AM05 predicts that PbZn4S5 (space group R3m) (remark: doubtful: it includes the strain energy of another functional's geometry) has a heat of formation of -0.62 eV/atom.

CHGNet 0.3.0+D3(BJ) (machine-learned potential) gives WS2 (tungsten disulphide) (space group P6_3/mmc) (+2.4% (0001) biaxial strain) an E(ε) − E(0) of 13.36 meV per atom and an avg. in-plane stress (+ = tension) of 4.807 GPa.